Ag$_{2}$LiS$_{4}$Sb [I$\bar{4}$], under uniaxial strain of +1% in the [110] direction, other dimensions fixed by r2SCAN → frequency of the lowest Γ-point optical mode (negative values denote imaginary frequencies) 28.56 cm^-1
In2Al3GaAs4P2 [Cm], at 1 GPa by r2SCAN → frequency of the lowest Γ-point optical mode (negative values denote imaginary frequencies) 40.84 cm^-1